With LDA on r²SCAN+rVV10 geometries, we obtain for the 6-cation-layer unsupported (112) slab of anatase TiO₂ (space group I41/amd) (at +2% biaxial strain, bare) (remark: not checked against measurements; these methods wrongly put other TiO2 phases below rutile) an energy relative to the bulk rutile (P42/mnm) phase without strain of 322.6 meV per cation and an energy of the equally strained crystal that it was cut from relative to the bulk rutile (P42/mnm) phase without strain of -0.3 meV per cation.